Simulation summary

| crystal | space group | functional | remark | ΔE_mix vs. Cm ScGa2AlO6 and Cm ScIn2AlO6 [meV/atom] |
|---|---|---|---|---|
| AlGaInScO6 | Cm | r2SCAN+D3(BJ)-ATM | doubtful: the cell and its end members may not have kept one structure | 41.82 |